Q: What does DD-PBE0 give for O interstitial in low-density amorphous InGaZnO4 (5.53 g/cm³) (site hosting a peroxide anion at net defect charge 0, cation–O distances 1.94 Å (Ga) and 2.19 Å (In) for one atom, 2.02 Å (Ga) and 2.14 Å (In) for the other, electron chemical potential at the CBM, ½O2 reference state) (remark: a learned potential made the glass; not checked against measurements, and a related check on crystals missed; one site in one model)?
A: The formation energy (charge 0) is 0.92 eV and the formation energy (charge -2) is -2.30 eV.

Task: estimate the RPBE//rev-vdW-DF2 result for HCOO(ads) on PF3-precovered Ir(111) with a PF3 areal density of 2.9 × 10^14 cm⁻² (cell cross-section 1.03 nm^2) (remark: the same calculation in rev-vdW-DF2 missed its lab check on clean surfaces).
Answer: formation energy (against H2O(g), CH4(g) and H2(g)) 2.19 eV and change in adsorption energy from the clean surface (positive if weaker) 0.16 eV

Task: estimate the optB88-vdW//rev-vdW-DF2 result for Cu(CH3C(CH2)CH3) adsorbed on Al/Cu-terminated θ-CuAl2(101) (remark: the same calculation in rev-vdW-DF2 missed its lab check).
Answer: formation energy (against Cu(s), CH4(g) and H2(g)) 2.62 eV

Task: estimate the RPBE on r2SCAN geometries result for a neutral Al vacancy in ScAl in Pm-3m (rich limits set by the pure elements or spontaneous vacancies, ignoring other compounds) (remark: not checked against measurements).
Answer: formation energy (Sc-rich) 0.38 eV and formation energy (Al-rich) 1.24 eV

Q: What does HSE give for interstitial oxygen near the interface between amorphous HfO2 and the underlying amorphous InGaZnO4 (1.1 Å into the amorphous HfO2 from interface 2, bonded to 1 Hf + 1 O + 1 Zn at charge +2, bonded to 3 Hf at charge -2, Fermi level at the VBM of amorphous InGaZnO4, against O2 molecules) (remark: one site in one model; not checked against measurements)?
A: The formation energy (charge 0) is 1.01 eV, the formation energy (charge -1) is 3.93 eV and the formation energy (charge -2) is 5.79 eV.

Q: What does r2SCAN+rVV10 give for S on O's site near the interface of amorphous HfO2 on monolayer WS2 (0.7 Å into the amorphous HfO2 from interface 1, at a site bonded to 2 Hf, Fermi level at the VBM of monolayer WS2, against orthorhombic S8 and O2 molecules) (remark: one site in one model; not converged with the cell's size; not checked against measurements)?
A: The formation energy (charge +2) is 1.80 eV.

Q: What does HSE06 (relaxed in HSE06) give for Cl on O's site in amorphous In-Ga-Zn oxide (In:Ga:Zn = 3:1:1) (mean over sites, Fermi level at the conduction band minimum, against ½Cl2 and ½O2) (remark: a learned potential made the glass; not checked against measurements; some sites trap no further electrons)?
A: The formation energy (charge +1) is 1.32 eV.

Q: What does r²SCAN give for interstitial O in amorphous In-Ga-Zn oxide (In:Ga:Zn = 5:1:3) (at a site where it rests at charge 0 as a peroxide ion, with O bonded to Zn at 2.03 Å, In at 2.18 Å, In at 2.65 Å, and O bonded to In at 2.10 Å, In at 2.16 Å, Fermi level at the conduction band minimum, against ½O2) (remark: a learned potential made the glass; not checked against measurements, and a related check on crystals missed; a single hole may be bound too weakly; one site in one model)?
A: The formation energy (charge -1) is 0.36 eV.

Q: What does rev-vdW-DF2 give for SiH2I adsorbed on the Ni/Si-terminated (111) surface of NiSi at an acetylacetonate precoverage of 1.9 nm⁻² (1.54 nm² cell, acac: acetylacetonate) (remark: this method missed its lab check on clean surfaces)?
A: The formation energy (against SiH4(g), HI(g) and H2(g)) is -1.62 eV.

Q: What does rev-vdW-DF2 give for HCO(ads) on CH3-precovered Ru(0001) with a CH3 areal density of 5.9 × 10^14 cm⁻² (cell cross-section 1.02 nm^2) (remark: this method missed its lab check on clean surfaces; an adsorbed state may be short-lived)?
A: The formation energy (against CH4(g), H2O(g) and H2(g)) is 1.20 eV and the change in adsorption energy from the clean surface (positive if weaker) is 0.06 eV.

Q: What does RPBE//rev-vdW-DF2 give for adsorbed atomic C on Si-terminated tetragonal-phase WSi2(112) precovered with 14.5 × 10¹⁴ Si atoms/cm² (cell cross-section 1.24 nm^2) (remark: the same calculation in rev-vdW-DF2 missed its lab check on clean surfaces; the search may have missed a lower arrangement of the layer)?
A: The formation energy (against CH4(g) and H2(g)) is 1.29 eV.

Q: What does r2SCAN+rVV10//rev-vdW-DF2 give for SiHCl2 adsorbed on the Si-terminated (110) face of Mo3Si after preadsorption of 3.7 N(CH3)2 species per nm² (cell cross-section 1.35 nm^2) (remark: the same calculation in rev-vdW-DF2 missed its lab check on clean surfaces; the search may have missed a lower arrangement of the layer)?
A: The formation energy (against HCl(g), SiH4(g) and H2(g)) is -2.69 eV and the change in adsorption energy from the clean surface (positive if weaker) is 0.21 eV.

Task: estimate the r2SCAN+rVV10//rev-vdW-DF2 result for SiH2CH3 adsorbed on Nb-precovered (16.9 nm⁻²) Si-terminated NbSi2(10-12) (cell cross-section 1.53 nm^2) (remark: the same calculation in rev-vdW-DF2 missed its lab check on clean surfaces; the surface itself rearranges; the layer rearranges into a lower form than its reference; an adsorbed state may be short-lived; the layer is metastable).
Answer: formation energy (against CH4(g), SiH4(g) and H2(g)) -2.20 eV and change in adsorption energy from the clean surface (positive if weaker) -1.32 eV

Q: What does rev-vdW-DF2 give for CHCHCHCHCHCHO adsorbed on Rh(100) (remark: this method missed its lab check)?
A: The formation energy (against CH4(g), H2O(g) and H2(g)) is 4.55 eV.

Q: What does RPBE//rev-vdW-DF2 give for Cp adsorbed on Co/Si-terminated CoSi(100) precovered with 15.4 Si per nm² (cell cross-section 1.17 nm^2) (remark: the same calculation in rev-vdW-DF2 missed its lab check on clean surfaces)?
A: The formation energy (against CH4(g) and H2(g)) is 5.99 eV and the change in adsorption energy from the clean surface (positive if weaker) is -0.37 eV.

Q: What does r²SCAN give for a vacancy on the Ga site near the interface of Al2O3 and As-terminated In0.5Ga0.5As (001) (5.4 Å into the In0.5Ga0.5As from interface 2, the lower As-terminated (001) face of In0.5Ga0.5As against Al2O3, at a site bonded to 4 As, Fermi level at the VBM of In0.5Ga0.5As, against α-Ga) (remark: one site in one model; the defect moves or rebonds away from this site; includes a wider rearrangement of the stack; not checked against measurements)?
A: The formation energy (charge 0) is 2.89 eV and the formation energy (charge -1) is 3.00 eV.

Task: estimate the rev-vdW-DF2 result for Al(Me-amd)Cl adsorbed on Al/Ru-terminated RuAl(110) (Me-amd: N,N'-dimethylacetamidinate) (remark: this method missed its lab check).
Answer: formation energy (against Al(s), CH4(g), NH3(g), HCl(g) and H2(g)) 0.15 eV

Q: What does RPBE on r2SCAN geometries give for a neutral Al vacancy in Al in Fm-3m (remark: not checked against measurements)?
A: The formation energy is 0.55 eV.

Task: estimate the optB88-vdW//rev-vdW-DF2 result for cyclo[CH(O)CHCHCHCHCH] adsorbed on W(110) (remark: the same calculation in rev-vdW-DF2 missed its lab check).
Answer: formation energy (against H2O(g), CH4(g) and H2(g)) 3.93 eV

Q: What does r²SCAN give for interstitial B near the interface of HfO2/SiO2 on Si(001) (model 2) (0.0 Å into the amorphous SiO2 from interface 3, the second interface of SiO2 with HfO2, bonded to 2 O at charge +3, bonded to 2 Hf + 1 O at charge -1, Fermi level at the VBM of Si, against α-rhombohedral B) (remark: one site in one model; not checked against measurements)?
A: The formation energy (charge 0) is 3.29 eV.

Q: What does HSE give for interstitial oxygen near the interface between amorphous HfO2 and the underlying amorphous In2O3 (1.0 Å into the amorphous In2O3 from interface 1, bonded to 1 Hf + 2 In at charge +2, bonded to 2 Hf + 2 In at charge -2, Fermi level at the VBM of amorphous In2O3, against O2 molecules) (remark: one site in one model; not converged with the cell's size; not checked against measurements)?
A: The formation energy (charge +1) is 0.10 eV.

Task: estimate the rev-vdW-DF2 result for the CHCHCCHCHC adsorbate on Pt(111) (remark: this method missed its lab check).
Answer: formation energy (against CH4(g) and H2(g)) 6.16 eV

Task: estimate the HISS result for a near-interface hydrogen interstitial in a-SiO2/ML-MoS2 (5.1 Å into the amorphous SiO2 from interface 2, bonded to 1 O at charge +1, bonded to 1 Si at charge -1, Fermi level at the VBM of monolayer MoS2, against H2 molecules) (remark: one site in one model; its depth differs with its charge; not checked against measurements).
Answer: formation energy (charge +1) -0.22 eV and formation energy (charge -1) 3.94 eV

Task: estimate the HSE result for H_i near the SiO2/Si(001) interface, biaxially compressed by 1.5% (5.7 Å from interface 1 on the amorphous SiO2 side, Fermi level at the Si VBM, H2 molecules as reference, 1 O neighbours (q = +1), 1 Si neighbours (q = -1)) (remark: one site in one model; its depth differs with its charge; not checked against measurements).
Answer: formation energy (charge -1) 2.72 eV

Q: What does optB88-vdW//rev-vdW-DF2 give for Al(C2H5)(dmap) adsorbed on Al/Cu-terminated η2-CuAl(001) (axes b < c < a) (dmap: 1-dimethylamino-2-propoxide) (remark: the same calculation in rev-vdW-DF2 missed its lab check)?
A: The formation energy (against Al(s), CH4(g), H2O(g), NH3(g) and H2(g)) is 2.37 eV.

Q: What does rev-vdW-DF2 give for NH2 on N-precovered (6.2 N/nm²) Ru/Si-terminated CsCl-type RuSi(110) (cell cross-section 0.97 nm^2) (remark: this method missed its lab check on clean surfaces; the surface itself rearranges; an adsorbed state may be short-lived)?
A: The formation energy (against NH3(g) and H2(g)) is -0.60 eV and the change in adsorption energy from the clean surface (positive if weaker) is -0.30 eV.

Task: estimate the rev-vdW-DF2 result for Hf(MeCp)(CH3) adsorbed on Si-terminated HfSi(210) (axes b < c < a) (remark: this method missed its lab check).
Answer: formation energy (against Hf(s), CH4(g) and H2(g)) 4.33 eV

Task: estimate the DD-PBE0 result for one added water molecule (whole or as two hydroxyls) in amorphous Ga2O3 (mean over sites beside voids, Fermi level at the conduction band minimum, against water vapour) (remark: a learned potential made the glass; not checked against measurements, and a related check on crystals missed; without dispersion).
Answer: formation energy (charge 0, as two hydroxyls) -0.84 eV and formation energy (charge 0, as a whole molecule) -0.37 eV

Task: estimate the r²SCAN result for an N vacancy near the heterointerface of Al0.5Ga0.5N grown pseudomorphically on GaN(0001) (3.6 Å into the GaN from interface 2, the N face, (000-1), of GaN against Al0.5Ga0.5N, at a site bonded to 4 Ga, Fermi level at the VBM of GaN, against N2 molecules) (remark: one site in one model; not checked against measurements).
Answer: formation energy (charge +3) 2.01 eV, formation energy (charge +2) 1.95 eV, formation energy (charge +1) 1.84 eV, formation energy (charge 0) 4.28 eV and formation energy (charge -1) 6.88 eV

Q: What does r2SCAN+rVV10//rev-vdW-DF2 give for Ni(PF3)/Si-covered δ-Ni2Si(100) (b < a < c, Ni-terminated, 15.3 Si/nm²) (cell cross-section 1.05 nm^2) (remark: the same calculation in rev-vdW-DF2 missed its lab check on clean surfaces)?
A: The formation energy (against Ni(s), HF(g), PH3(g) and H2(g)) is -3.21 eV and the change in adsorption energy from the clean surface (positive if weaker) is -0.03 eV.

Q: What does r²SCAN give for a neutral Ag vacancy in Ag in Fm-3m (remark: not checked against measurements)?
A: The formation energy is 0.84 eV.

Q: What does HISS give for a near-interface V_Ga for Si3N4 on polar-face Al0.25Ga0.75N (3.2 Å into the Al0.25Ga0.75N from interface 1, the metal face, (0001), of Al0.25Ga0.75N against Si3N4, at a site bonded to 4 N, Fermi level at the VBM of Al0.25Ga0.75N, against α-Ga) (remark: one site in one model; the defect moves or rebonds away from this site; includes a wider rearrangement of the stack; a hybrid's energy for a metal is a doubtful reference; not checked against measurements)?
A: The formation energy (charge +2) is 5.38 eV.